At the PET-OMAD, anharmonic (SCPH), static frequency at 300 K, on a structure that the potential relaxed and DFT didn't level, HgSc2S4 (Fd-3m) (temperature: 300) shows a static ω(Γ) of the lowest optical branch at T = 300 K (SCPH, MLIP) of 56 cm^-1.
At the r²SCAN+rVV10 level, Li4Al3Si3O12Cl (P-43n) shows a static dielectric constant κ of 5.0.